At the r2SCAN+rVV10 level, the etch step (*O)2SiF2 + HF(g) + H2O(g) → (*O)SiF3 + *OH + H2O(g) (HF breaking the Si-O back bond, with H2O as the proton's relay; once the site has reacted with 2 HF) on α-quartz SiO2(0001) with a bare, siloxane-reconstructed surface (simulation box with 1.44 nm² in-plane area) (remark: this method missed its lab check on barriers) shows an activation barrier relative to the adsorbed reactants of 0.29 eV, a TS energy relative to isolated reactants of -0.65 eV and a reverse activation energy relative to the adsorbed products of 0.40 eV.